We ran GGA-PBEsol on a neutral O interstitial in SnGe2Te3 in P3m1 (24-atom cell) and found that its calculated gap between filled and empty levels is 0.058 eV.
We ran SOGGA on Se incorporated on the S sublattice in cubic TiS2 (with 3.12% selenium) and found that its calculated gap between filled and empty levels is 0.000 eV.